Compound & Symmetry & Case & Theory & Remark & Result & experiment \\
\hline
gas-phase DEA pathway from FSO3H to the fragment anion OH⁻ and its neutral counterpart SO2F & - & parent molecule: fluorosulfonic acid & PBE0-D3(BJ)//ωB97X-D3(BJ) & not checked against measurements & 0 K thermochemical threshold energy 2.20 eV & - \\
SiH3(NMe2) adsorbed on Mo(110), with half a layer of O in threefold hollows (2×1) & - & molecular adsorbate, areal density 0.89 nm⁻² & r2SCAN+rVV10 & not checked against measurements; at best metastable, as a reacted form is lower in r2SCAN+rVV10 & E_ads (negative for stable adsorption) -1.01 eV & - \\
bare Cu(111) slab & - & reaction [C5H9O2]* + HfCp(NMe2)3 → NMe2* + [C5H9O2]Hf(C5H5)(NMe2)2* (HfCp(NMe2)3 = (cyclopentadienyl)tris(dimethylamido)hafnium) at a full inhibitor layer of pivalic acid (bound by tBuCOOH → C5H9O2* + ½ H2; 3.4 per nm²), less one molecule per cell,, surface cell area 1.48 nm², p = 10 Pa & transition-state theory on optB88-vdW//r2SCAN+rVV10 & not checked against measurements; a lower path may exist; a product has no bond to the surface, and might desorb; with estimated vibrations & log₁₀ of the net reaction rate per surface site (s⁻¹) at 150 °C, side reactions ignored -7.9; log₁₀ of the net reaction rate per surface site (s⁻¹) at 250 °C, side reactions ignored -6.6; log₁₀ of the net reaction rate per surface site (s⁻¹) at 350 °C, side reactions ignored -5.9 & - \\
Li5Tl2 & R-3m & geometry optimized at the r²SCAN level & HSE06 hybrid DFT & - & ballistic conductance per unit area across the (0001) plane 0.584 ×10¹⁵ S/m²; ballistic conductance per unit area across the (10-10) plane 0.592 ×10¹⁵ S/m²; ballistic conductance per unit area across the (11-20) plane 0.578 ×10¹⁵ S/m²; ballistic conductance per unit area across the (10-11) plane 0.595 ×10¹⁵ S/m² & - \\
MnP-type iridium monosilicide & Pnma & - & RPBE & has imaginary modes & ΔV/V relative to rev-vdW-DF2, relaxed cells 1.7 % & - \\
low-density a-InGaZnO4 model with ρ = 5.53 g·cm⁻³ & - & O atom (bonded to 2 In, 1 Ga and 1 Zn; 3.73 Å from the defect) (the higher in shift of 2 such) at interstitial H (charge +1; as a hydroxyl; nearest metals Zn at 2.3 Å, Zn at 2.4 Å, In at 2.5 Å, Ga at 2.7 Å and Ga at 3.4 Å) & r2SCAN meta-GGA & not checked against measurements; a learned potential made the glass; without the cell's charged background, about 0.2 eV higher per unit of positive charge; with the core hole its sign may differ & initial-state O 1s binding energy relative to the average for oxygen in the defect-free film 0.36 eV; O 1s binding energy shift in the initial-state approximation, relative to the same atom without the defect 0.21 eV & - \\
gas-phase dissociation AsMe2(SMe) → AsMe(SMe) + CH3 & - & - & PBE0-D3(BJ)//ωB97X-D3(BJ) & not checked against measurements & bond dissociation energy at 0 K 2.50 eV & - \\
gas-phase H-loss channel [AsHBr]⁺ → [AsBr]⁺ + H & - & - & ωB97M-V//ωB97X-D3(BJ) & not checked against measurements & 0 K dissociation energy 2.71 eV & - \\
H-elimination step cyclo[CCH(O)CH2CH2CCHCH2CH2]* → cyclo[CCH(O)CH2CH2CCHCH2CH]* + H* on an Rh(111) slab & - & - & optB88-vdW//rev-vdW-DF2 & the same calculation in rev-vdW-DF2 missed its lab check & forward barrier Ea,fwd, referenced to the adsorbed reactant 0.35 eV & - \\
Si0.5Ge0.5(100)-(2×1), with one H on each dimer atom, then modified (added HCl: 2.4 per nm²) & - & recoil ejection of GeH2 from the surface, kick along the outward normal to the group GeH2 as a whole, which has 2 Ge-Ge bonds to the surface and whose Ge lies 3.11 Å below the highest atom, 1.22 nm² cell at 0 K & HSE06 on r2SCAN geometries & not checked against measurements & unrelaxed removal energy of neutral GeH2 (all atoms fixed) 4.22 eV & - \\
t-PbTiO3 with V_Pb at the 180° DW on (100) & - & epitaxially strained to SrTiO3 (a and b fixed), charge state q = -2, defect at fractional coordinates (0, 0, 0) of the non-polar parent cell, one defect per 65 Å² of wall, planar wall motion & LDA on r2SCAN+rVV10 geometries & not checked against measurements; may not be converged with the cell's length & domain-wall propagation barrier in the absence of the defect, at equal wall area 0.360 eV & - \\
thermal ALD of NiSi2 on Si-terminated NiSi2(111) from NiCl2, then SiH4 & - & doses: 10 Pa for 2 s then 100 Pa for 10 s, with 5 s purges & a mean-field microkinetic model on r2SCAN+rVV10//rev-vdW-DF2 (worse than guessing on published processes) & this model missed its lab check; growth from the precursor alone may be false; some by-products' volatility is assumed; saturation is unsure, as dense layers rebuild the surface; no growth of NiSi2; that may be false, as this functional puts deposition too far uphill; not yet steady & net Ni growth per cycle at 100 °C 0.027 atoms/nm²; net Si growth per cycle at 100 °C 0.00 atoms/nm² & - \\
W(110) (clean surface) & - & F atom (bonded to 2 W of the surface) of the adsorbed product of the step MoF6 → MoF5* + F*, adsorbed at a surface density of 0.88 × 10¹⁴ per cm² & r2SCAN ΔSCF on r2SCAN+rVV10 geometries & its lab check passed, but had no case like this; the product may have lower forms & EB(F 1s) (EF = 0, calibrated to one experimental line) 684.33 eV & - \\
unsupported (100) thin film of I41/amd anatase TiO2 with a thickness of 8 metal-atom layers & - & 2×1 slab, coverage of 2 H2O per 72 Å² on each face & LDA on r2SCAN+rVV10 geometries & not checked against measurements; these methods wrongly put other TiO2 phases below rutile & energy relative to bulk rutile (P42/mnm) and isolated H2O at 0 K 80.8 meV per cation; E_rel of the parent bulk (ref. bulk rutile, P42/mnm) -35.8 meV per cation & - \\
F atom loss from gaseous CFBr to form CBr & - & - & ωB97M-V//ωB97X-D3(BJ) & not checked against measurements & bond dissociation energy at 0 K 5.07 eV & - \\
wurtzite ZnO(10-10) (initially clean) at a coverage of 3.0 HBr/nm² & - & removal of one surface atom as ZnBr2(g), in-plane supercell area: 1.34 nm2 & r2SCAN+rVV10 & not checked against measurements; an upper bound & minimum removal energy over the sites sampled, any ligands coming from the surface 4.08 eV & - \\
Ir2Al9 & P21/c & - & RPBE//rev-vdW-DF2 & - & formation energy per atom -0.5 eV per atom & - \\
gas-phase dissociation MoCp2F⁺ → MoCpF + Cp⁺ & - & - & ωB97M-V//ωB97X-D3(BJ) & not checked against measurements & 0 K dissociation energy 5.64 eV & - \\
a-GaZnO (Ga:Zn = 1:5) & - & O atom (bonded to 3 Zn; to 4 Zn without the defect; 2.98 Å from the defect) at an O vacancy (charge +2; the missing O was bonded to 1 Ga and 2 Zn; nearest metals Zn at 2.0 Å, Ga at 2.0 Å, Zn at 2.5 Å, Zn at 3.2 Å and Ga at 3.2 Å) & LAK on r2SCAN geometries & such values missed their lab check; a learned potential made the glass & ¹⁷O quadrupole coupling C_Q (eQV_zz/h) 4.06 MHz & - \\
Pd2Si (dipalladium silicide) & P-62m & (10-11) slab, outer planes as cut: PdSi/Si/Pd/Pd at depths of 0.0/0.5/0.7/1.2 Å & RPBE//rev-vdW-DF2 & not checked against measurements & work function Φ 4.6 eV & Pd2Si (P-62m): work function 5.1 eV \\
gaseous ScMe2 & - & name: dimethylscandium & ωB97M-V//ωB97X-D3(BJ) & - & cation energy change on optimisation from the neutral molecule's geometry -0.14 eV; change in anion energy upon geometry optimization from the neutral structure -0.01 eV & - \\
Al (aluminium) & Fm-3m & Mn-N pair (Mn on Al's site and interstitial N), cell with 108 lattice sites, defect–defect distance 4.33 Å, 1 bridging host atom, N 4-fold coordinated to Al & r2SCAN meta-GGA & not checked against measurements; may not be converged with the k-mesh & Eb (positive if bound) 0.057 eV & - \\
the gas-phase dissociative electron attachment e⁻ + InEt → In + C2H5⁻ & - & - & ωB97M-V//ωB97X-D3(BJ) & not checked against measurements & 0 K thermochemical threshold energy 2.17 eV & - \\
3-layer H-MoTe2 with AbA CaC AbA stacking & - & stacking order: bottom → top, anions: uppercase, applied field: D/ε0 out of plane, positive direction: up, geometry: fixed, step: top vacuum − bottom vacuum, bare field drop: excluded & DFT-LDA & not checked against measurements & electrostatic potential step at D/ε0 = 2 V/nm 3796.1 mV & - \\